Within r2SCAN+rVV10, orthorhombic Ru2 Te2 Y5 [Cmce, No. 64] is found to have a mean Y Bader volume of 17.1 Å3, a mean Ru Bader volume of 32.4 Å3 and a mean Te Bader volume of 41.2 Å3.
Within r2SCAN+rVV10, trigonal Ag1 Br6 Na1 Sn1 [P312, No. 149] is found to have a mean Na Bader volume of 10.0 Å3, a mean Ag Bader volume of 19.6 Å3, a mean Sn Bader volume of 14.7 Å3 and a mean Br Bader volume of 37.0 Å3.